Simulation summary

| Formula | Symmetry | Case | Theory | Remark | Result |
|---|---|---|---|---|---|
| ilmenite NiTiO3 | - | Fe replacing Ti (Fe_Ti), 1 of 8 replaced | r2SCAN | not the ground state | a 5.016 Å; cell parameter along the c axis 13.70 Å; average distance from the dopant site to its 6 nearest neighbors 1.993 Å; change in average atomic volume -0.556 % |
| SrBi2O4 | C2/m | Y replacing Sr (Y_Sr), 1 of 4 replaced | LDA | doubtful: it includes the strain energy of another functional's geometry | substitution energy E_sub -1.21 eV |
| NbCrGaC | P63mc | - | PBEsol | - | K0 190 GPa |
| CoNiGe | P-62m | (10-10) facet, slab thickness = 17.1 Å | r2SCAN | - | average distance from each atom to its closest neighbor 2.384 Å; vertical distance between the film's topmost and bottommost nuclei 15.53 Å; shortest interatomic distance d_min 2.337 Å |
| LiAg3Ru2O6 | C2/m | (010) facet, slab thickness = 13.3 Å | r²SCAN+rVV10 | - | workfunction 4.91 eV |
| Pd3Au3Ag | P6_3/m | (10-10) facet, slab thickness = 12.9 Å | r²SCAN+SOC | doubtful: it includes the strain energy of another functional's geometry | surface energy 1.35 J/m2 |
| Ba3Au2In7 | R-3m | Ga replacing Au (Ga_Au), dopant: Ga, 25% | r²SCAN+D3(BJ)-ATM+SOC | - | electronic density of states near the Fermi level (within about 0.4 eV) 0.427 states/eV per atom |
| Ta3Al2 | P4/mbm | (100) surface, 13.8 Å film | PBEsol | - | surface energy 2.86 J/m2 |
| Y3MnAl3SiGe | P-6 | - | TM | doubtful: it includes the strain energy of another functional's geometry | formation enthalpy -0.69 eV atom⁻¹ |
| ordered Ba0.25Sr0.5Ca0.25Zr0.5Ti0.5O3 | R3m | - | WC | doubtful: it includes the strain energy of another functional's geometry | energy of mixing ΔE_mix (reference states: BaSr3Zr2Ti2O12 and BaCa3Zr2Ti2O12, both in space group R3m) -0.412 meV/atom |
| ordered Cs1.5Rb0.5PdH4 | P-4 | - | SevenNet-l3i5 (machine-learned potential) | - | polycrystalline shear modulus in the Voigt-Reuss-Hill approximation 3.58 GPa; Young's modulus E in the Hill approximation 9.60 GPa; highest Γ-point phonon frequency of the simulation cell 1977 cm-1; energy of mixing ΔE_mix (reference states: Cs2PdH4 and Rb2PdH4, both in space group P42/mnm) 2.416 meV/atom; Poisson's ratio (Hill) 0.339; speed of sound (longitudinal, polycrystalline) 2.092 km/s |
| NiAs-type AlAs | P63/mmc | - | LDA | - | electronic density of states near the Fermi level (within about 0.4 eV) 0.224 states/eV per atom |
| BaIr2PdGa4 | R-3m | (11-20) surface, 6.4 Å film | r2SCAN | - | workfunction 3.81 eV |
| zinc-blende CdS | - | Cr replacing Cd (Cr_Cd), 1 of 16 replaced | LDA | doubtful: it includes the strain energy of another functional's geometry | substitution energy E_sub 1.53 eV |
| TiTaGe | I4/mmm | neutral Ta vacancy (V_Ta), 30-atom supercell, elemental reference states | r2SCAN | - | formation enthalpy 1.43 eV |
| AgSO4 | P-1 | Br replacing S (Br_S), 1 of 6 replaced | rev-vdW-DF2 | doubtful: it includes the strain energy of another functional's geometry | substitution energy E_sub 8.02 eV |